r²SCAN run on NaZr2Nb2Ge2O (P4/nmm) finished: crystallographic density D_x = 6.35 g cm⁻³, formation energy with respect to competing phases = 120 meV/atom, energy of cohesion = 5.61 eV/atom, Fermi-level density of states = 0.35 per eV per atom
r²SCAN run on W4Co4B3C (Pm) finished: compression modulus = 363 GPa
r²SCAN run on (100) HfAs2O7 surface (Pa-3) finished: surface energy σ = 0.73 J/m2
r2SCAN+rVV10 run on CuHgZnAlTe4 (Pc), (110) surface finished: surface energy σ = 0.35 J/m2
r²SCAN run on K4CuCl5 (C2/m) finished: average volume per atom = 30.9 Å^3/atom
r²SCAN run on Nb2PtTe4 (C2/m), (101) surface finished: surface energy σ = 0.11 J/m2
r2SCAN+rVV10 run on (11-20) Al3SbTe2 surface (P3m1) finished: surface energy σ = 0.64 J/m2
r²SCAN run on Fe14Sn9Sb (Amm2) (remark: the magnetic order is undecided) finished: net magnetization = 1.61 μB/atom
r²SCAN run on (11-1) Ag7MgBeAl7Te16 surface (P2) finished: surface energy σ = 0.35 J/m2
HSE run on K2MgSiS4 (Fddd) finished: theoretical E_g = 4.46 eV
r²SCAN run on La3SbN (R-3m) (remark: the magnetic order is undecided) finished: net magnetization = 0.07 μB/atom
r2SCAN+rVV10 run on LiAl6Sb6I (Pmn21) finished: shear modulus G = 23 GPa, E-modulus = 59 GPa
a search for surface states (r2SCAN+rVV10) run on TlGeCl3 (Pna21) (remark: may differ on a face or cut of like energy) finished: theoretical portion of the bandgap spanned by surface states = 0.09 eV, theoretical in-gap extent of occupied surface states above the bulk VBM = 0.00 eV, theoretical extent of unoccupied surface states into the band gap = 0.09 eV
r²SCAN run on Li8Co8C32O31Se (R3m) finished: crystallographic density D_x = 1.79 g cm⁻³, energy of cohesion = 5.60 eV/atom
r2SCAN+rVV10 run on BaGa2Se4 (I422) finished: formation energy = -1.27 eV/atom
HSE run on Pd2SeI2 (I41/amd) finished: formation energy = -0.45 eV/atom